Simulation summary

cubic Mo3Si (Pm-3n), Ag diffusion via vacancies, substitutional on the Mo site, paired with V_Mo
functional: optB86b-vdW on r2SCAN geometries
remark: the same calculation in r2SCAN missed its lab check; an upper bound
diffusion activation energy at constant vacancy concentration: 1.75 eV

the reaction CH3OH* → CH3O* + H* on Rh(211) precovered with 9.4 CO per nm², 1.07 nm² cell
functional: rev-vdW-DF2
remark: the layer rearranges into a higher form than its reference, and a lower one may exist
r(O···H) of the scissile bond in the transition structure: 1.45 Å
magnitude of the imaginary vibrational wavenumber at the saddle point, slab kept rigid: 1097 cm-1
net Bader charge of the adsorbate at the transition state: -0.11 e
zero-point energy correction to the forward activation energy: -0.20 eV

nitrogen-doped t-ZrO2 (P42/nmc), anion-site dopant fraction 3.12%, compensating oxygen-vacancy fraction 1.56% of O sites, Zr32O61N2 cell, energetically most favorable orientation of this phase when held to the polar phase's (111) plane at 0% equibiaxial strain
functional: HSE06 on r2SCAN+rVV10 geometries
remark: not checked against measurements
calculated energy gap (counting any defect levels): 4.99 eV

amorphous In-Ga-Zn-O (In:Ga:Zn = 2:3:1), O atom (bonded to 2 Ga and 1 Zn; to 3 Ga and 1 Zn without the defect; 3.29 Å from the defect) at interstitial H (charge -1; as H on metal; nearest metals Zn at 1.6 Å, Ga at 1.7 Å, Ga at 3.2 Å, Ga at 3.5 Å and Zn at 3.6 Å)
functional: r²SCAN
remark: not checked against measurements; a learned potential made the glass; usually not the lowest form at this charge; without the cell's charged background, about 0.2 eV higher per unit of positive charge; with the core hole its sign may differ
initial-state O 1s core-level shift (CLS) from the mean O binding energy in the defect-free film: 0.23 eV
O 1s binding energy shift in the initial-state approximation, relative to the same atom without the defect: -0.47 eV